| Crystal | System | Method | Remark | Result |
|---|---|---|---|---|
| clean (110) facet of W | reaction C2H6Si* → CH3* + CH3Si* at a full inhibitor layer of dichlorodimethylsilane (bound by SiMe2Cl2 → SiC2H6* + 2 Cl*; 2.0 per nm²), lateral cell area: 1.48 nm² | transition-state theory on r2SCAN+rVV10 | this method missed its lab check on layers' densities and losses; faster ways of decomposing weren't searched; other bonds change too; the product can fall back, so it assumes a further step that takes 1 s; the products may lie far above their lowest places; with estimated vibrations | lg(r_net / s⁻¹) per site, competing pathways excluded, T = 150 °C 1.7; lg(r_net / s⁻¹) per site, competing pathways excluded, T = 250 °C 1.4; lg(r_net / s⁻¹) per site, competing pathways excluded, T = 350 °C 1.1; lg(r_net / s⁻¹) per site, competing pathways excluded, T = 450 °C 0.9 |
| amorphous Al2O3 with 7.2 OH/nm² | reaction O-[C4H12NSi]* + HfCl4 → O-HfCl3* + [C4H12NSi]Cl at a full inhibitor layer of bis(dimethylamino)dimethylsilane (bound by SiMe2(NMe2)2 + H* → SiC4H12N* + C2H7N; 1.8 per nm²), 1.11 nm² supercell, gas pressure 10 Pa | transition-state theory on ωB97M-V//r2SCAN+rVV10 | not checked against measurements; an unconfirmed saddle; one patch of a glass that a learned potential made; the separated products may be too high; the slab has a lower form; with estimated vibrations | lg(r_net / s⁻¹) per site, competing pathways excluded, T = 350 °C -4.3 |
| (0001) surface of wurtzite CoO bearing 5.7 bridging OH groups per square nanometre, representing cobalt native oxide | tetrakis(dimethylamido)hafnium adsorbed on a full inhibitor layer of bis(dimethylamino)dimethylsilane (bound by SiMe2(NMe2)2 + H* → SiC4H12N* + C2H7N; 2.8 per nm²), less one molecule per cell,, lateral cell area: 1.40 nm² | transition-state theory on HSE06-D3(BJ)//r2SCAN+rVV10 | not checked against measurements; with estimated vibrations | molecular desorption activation energy from the local Arrhenius slope at 250 °C 0.74 eV; log10 of the molecular desorption rate constant in s⁻¹ at 150 °C 10.3; log10 of the molecular desorption rate constant in s⁻¹ at 250 °C 12.0 |
| (101)-oriented α-cristobalite SiO2 with surface Si–H species at an areal density of 4.9 nm⁻² | methoxo(methyl)bis(methylcyclopentadienyl)hafnium adsorbed, lateral cell area: 1.63 nm² | transition-state theory on optB88-vdW//r2SCAN+rVV10 | not checked against measurements | log10 of the molecular desorption rate constant in s⁻¹ at 150 °C 9.5; log10 of the molecular desorption rate constant in s⁻¹ at 250 °C 11.1; log10 of the molecular desorption rate constant in s⁻¹ at 350 °C 12.3; log10 of the molecular desorption rate constant in s⁻¹ at 450 °C 13.0 |
| TiN(111) capped by 1 ML O in the next-layer N positions, with one in three O bearing H | H2 adsorbed on a full inhibitor layer of trimethoxy(propyl)silane (bound by Si(nPr)(OMe)3 + H* → SiC5H13O2* + CH4O; 1.8 per nm²), lateral cell area: 1.62 nm² | rev-vdW-DF2//r2SCAN+rVV10 | r2SCAN+rVV10 missed its lab check on layers' densities and losses | adsorption energy of the intact molecule, negative when bound -0.10 eV |
| a-Ta2O5 (4.7 OH/nm²) bearing O-Ru(EtCp)* formed by O-H* + Ru(EtCp)(NC4H4) → O-Ru(EtCp)* + C4H4NH | reaction Ru(EtCp)* + H2 → RuH(EtCp)* + H* (with that H on an atom that held the fragment), 1.27 nm² supercell, gas pressure 10 Pa | transition-state theory on rev-vdW-DF2//r2SCAN+rVV10 | not checked against measurements; one patch of a glass that a learned potential made; the slab has a lower form; with estimated vibrations | log10 of the rate constant from the adsorbed state in s⁻¹ at 250 °C 0.9 |
| clean (111) facet of Cu | reaction C5H7N2* + H2 → IMe + H* at a full inhibitor layer of 1,3-dimethylimidazol-2-ylidene (bound by IMe → C5H7N2* + ½ H2; 3.4 per nm²), 1.48 nm² supercell, gas pressure 10 Pa | transition-state theory on optB88-vdW//r2SCAN+rVV10 | r2SCAN+rVV10 missed its lab check on layers' densities and losses; a higher saddle may lie on the way; the loss may only thin the layer | lg(r_net / s⁻¹) per site, competing pathways excluded, T = 150 °C -8.4; lg(r_net / s⁻¹) per site, competing pathways excluded, T = 250 °C -6.2; lg(r_net / s⁻¹) per site, competing pathways excluded, T = 350 °C -4.7; lg(r_net / s⁻¹) per site, competing pathways excluded, T = 450 °C -3.6 |
| Si(100)-(2×1), with one H on each dimer atom, carrying the product of Mo(C6H6)2 → Mo(C6H6)* + C6H6 | reaction Mo(C6H6)* + H2 → Mo(H2)* + C6H6 (with further changes of bonds, with the co-reactant's H-H bond parted), lateral cell area: 1.18 nm² | r2SCAN+rVV10 | not checked against measurements; other bonds change too; the precursor's own reaction is doubtful; the reference surface isn't in its lowest form; the reference surface relaxed to a lower form | reaction energy from the separated reactants to the separated products 1.61 eV |
| amorphous HfO2 with 6.7 OH/nm² | reaction O-H* + CoCp(CO)2 → O-Co(CO)2* + CpH (CoCp(CO)2 = dicarbonyl(cyclopentadienyl)cobalt), 1.19 nm² supercell, gas pressure 10 Pa | transition-state theory on r2SCAN+rVV10 | this method missed its lab check on sticking probabilities; one patch of a glass that a learned potential made; other bonds change too; the saddle may be that of another motion; with estimated vibrations | lg(r_net / s⁻¹) per site, competing pathways excluded, T = 150 °C -13.2; lg(r_net / s⁻¹) per site, competing pathways excluded, T = 250 °C -10.8; lg(r_net / s⁻¹) per site, competing pathways excluded, T = 350 °C -9.2; lg(r_net / s⁻¹) per site, competing pathways excluded, T = 450 °C -8.0 |
| β-Si3N4(0001) with 6.0 OH and 6.0 NH per nm², carrying the product of Ru(chd)(CO)3 → Ru(chd)(CO)2* + CO | H2 adsorbed, 1.50 nm² supercell, gas pressure 10 Pa | transition-state theory on ωB97M-V//r2SCAN+rVV10 | not checked against measurements; the reference surface relaxed to a lower form; the slab has a lower form | log10 of the equilibrium fractional coverage by the intact molecule at 250 °C, ignoring reactions -7.7 |
| Si0.5Ge0.5(100)-(2×1), with one H on each dimer atom | reaction Ge-H* + Si3H8 → Ge-SiH2(SiH3)* + SiH4, 1.22 nm² cell | ωB97M-V//r2SCAN+rVV10 | r2SCAN+rVV10 missed its lab check on barriers; one random arrangement of the alloy | E_a from the adsorbed state 2.34 eV; E_TS − E(separated reactants) 1.72 eV |
| clean (10-10) facet of Ru | reaction MoO2Cl2 → MoOCl2* + O* at a full inhibitor layer of aniline (bound by aniline → C6H6N* + ½ H2; 3.3 per nm²), lateral cell area: 0.92 nm² | r2SCAN+rVV10 | an unconfirmed saddle; r2SCAN+rVV10's magnetism here may be an artefact; the inhibitors move aside, over an unknown barrier | q_B(reacting Mo, TS) from Bader charge analysis 1.68 e; q_B(reacting O, TS) from Bader charge analysis -0.94 e |
| amorphous WO3 surface bearing 4.1 OH groups per square nanometer, a model of the native oxide on W metal | reaction O-[C5H13O2Si]* + MoCl5 → O-MoCl4* + [C5H13O2Si]Cl at a full inhibitor layer of trimethoxy(propyl)silane (bound by Si(nPr)(OMe)3 + H* → SiC5H13O2* + CH4O; 2.0 per nm²), less one molecule per cell,, lateral cell area: 1.46 nm² | HSE06-D3(BJ)//r2SCAN+rVV10 | not checked against measurements; one patch of a glass that a learned potential made | reaction energy with the products still adsorbed, referenced to the separated reactants -0.59 eV |
| AlN(0001), with NH2 on three in four of the top Al atoms and NH3 on the rest, carrying the product of N-H* + MoO2(acac)2 → N-MoO(OH)(acac)2* | reaction MoO(OH)(acac)2* + H2 → MoHO(OH)(acac)* + Hacac, 1.00 nm² cell, gas at 10 Pa | transition-state theory on r2SCAN+rVV10 | not checked against measurements; an unconfirmed saddle; the adsorbed and transition states count from slightly different forms of the surface; the polar slab has an unscreened field; the precursor's own reaction is doubtful; the saddle covers only part of the step; with estimated vibrations | lg(r_net / s⁻¹) per site, competing pathways excluded, T = 150 °C -8.1; lg(r_net / s⁻¹) per site, competing pathways excluded, T = 250 °C -5.8; lg(r_net / s⁻¹) per site, competing pathways excluded, T = 350 °C -4.2; lg(r_net / s⁻¹) per site, competing pathways excluded, T = 450 °C -3.0 |
| OH-terminated disordered RuO2 layer on Ru(0001) at 3.8 OH/nm², modelling native ruthenium oxide | reaction [C4H11O3P]* + Ru(tmm)(CO)3 → [C4H11O3P]Ru(tmm)(CO)2* + CO (Ru(tmm)(CO)3 = tricarbonyl(trimethylenemethane)ruthenium) at a full inhibitor layer of butylphosphonic acid (bound by BuPO3H2 + OH* → PC4H10O3* + H2O; 3.8 per nm²), lateral cell area: 1.57 nm² | r2SCAN+rVV10 | not checked against measurements; one patch of a glass that a learned potential made | E_TS − E(separated reactants) 0.99 eV; E_a from the adsorbed state 1.71 eV; reaction energy with the products still adsorbed, referenced to the separated reactants 0.38 eV; reaction energy from the separated reactants to the separated products 0.77 eV |
| bare cubic TaN(100), distorted | MoCl5 adsorbed on a full inhibitor layer of pyridine (bound by pyridine → C5H4N* + ½ H2; 5.2 per nm²), less one molecule per cell,, 1.54 nm² cell | r2SCAN+rVV10 | the adsorbed precursor is ionized, so this holds only at about one per cell; the ideal slab's distortion is peculiar to this cell | closest approach of the molecule's Mo to any inhibitor H atom 2.88 angstrom; height of the precursor Mo atom above the topmost heavy atom of the undisturbed layer 3.2 angstrom; Bader charge of the adsorbate -0.89 e |
| amorphous MoO3 surface bearing 4.1 OH groups per square nanometer, a model of the native oxide on Mo metal | bis(ethylcyclopentadienyl)ruthenium adsorbed on a full inhibitor layer of (dimethylamino)trimethylsilane (bound by SiMe3(NMe2) + H* → SiC3H9* + C2H7N; 2.7 per nm²), less one molecule per cell,, lateral cell area: 1.46 nm² | rev-vdW-DF2//r2SCAN+rVV10 | not checked against measurements; one patch of a glass that a learned potential made | adsorption energy of the intact molecule, negative when bound -1.07 eV |
| hydroxylated monoclinic ZrO2(-111), with 4.5 bridging OH per nm², carrying the product of O-H* + MoO2Br2 → O-MoO2Br* + HBr | reaction MoO2Br* + H2 → MoHOBr(OH)*, 1.33 nm² cell, gas at 10 Pa | transition-state theory on r2SCAN+rVV10 | not checked against measurements; with estimated vibrations | log10 of the prefactor of the reaction from the adsorbed state in s⁻¹ at 250 °C 11.3; log10 of the rate constant from the adsorbed state in s⁻¹ at 250 °C -4.9 |
| bare Rh(111) | reaction MoO2Cl2 → MoO2Cl* + Cl*, 0.99 nm² cell, gas at 10 Pa | transition-state theory on r2SCAN+rVV10 | this method missed its lab check on sticking probabilities; an upper limit; no saddle was found; r2SCAN+rVV10's magnetism here may be an artefact | log10 of the reactive sticking coefficient at 250 °C 0.0 |